DFT results

compound & symmetry & system & method & result \\
\hline
Pd3ZnO6 & Cmmm, #65 & -1% uniaxial strain parallel to [010] & r²SCAN & onset of strong absorption (10 per μm) 1.503 eV; reflectance at 589 nm 45.00 %; refractive index at 589 nm 4.051; extinction coefficient at 589 nm 1.987; refractive index at 193 nm 1.517; extinction coefficient at 193 nm 1.604 \\
Mg4Se2I3Br & Cm, #8 & - & EV93 & calculated smallest direct gap 2.880 eV \\